Within LDA, SrCa2AgN (P4/mmm) is found to have a theoretical E_gap of 0.00 eV. Within AM05, monoclinic Sc3Se2S2 (C2/m, #12) ((001) biaxial strain, ε = +1%) is found to have a theoretical E_gap of 0.00 eV. CsCl-type MnPd was studied in r2SCAN+rVV10 (remark: not the ground state), where its theoretical E_gap equals 0.00 eV. When MnPd (P4/mmm) is measured, the band gap is 0 eV (metallic, no gap). orthorhombic Sc2WN4 (Fddd, #70) was studied in GW (G0W0 from HSE06), where its theoretical E_gap equals 1.87 eV.